Computed values

- Ba2ZrTiO6 (P4mm), at 6 GPa: GGA-PBE (remark: doubtful: it includes the strain energy of another functional's geometry) enthalpy relative to the Pmm2 phase -8.15 meV atom⁻¹